| Formula | Symmetry | System | Theory | Remark | Result |
|---|---|---|---|---|---|
| hafnium zirconate | Pc | Y–Al defect pair (Y_Hf–Al_Zr), ferroelectric orthorhombic phase with alternating (001) planes of Hf and Zr, q = 0 | r2SCAN meta-GGA | such values missed their lab check, which had only other elements | Hf 4f XPS binding energy shift from the pristine host (initial-state approximation, one atom 3.8 Å away from the defect center) -0.09 eV; Hf 4f XPS binding energy shift from the pristine host (initial-state approximation, one atom 4.5 Å away from the defect center) -0.27 eV |
| baddeleyite-type hafnium(IV) oxide | - | W–Si defect pair (W_Hf–Si_Hf), net charge +2 e | r2SCAN meta-GGA | such values missed their lab check, which had only other elements | Hf 4f XPS binding energy shift from the pristine host (initial-state approximation, one atom 3.0 Å away from the defect center) 0.66 eV; Hf 4f XPS binding energy shift from the pristine host (initial-state approximation, one atom 4.5 Å away from the defect center) 0.66 eV; Hf 4f XPS binding energy shift from the pristine host (initial-state approximation, one atom 4.6 Å away from the defect center) 0.29 eV |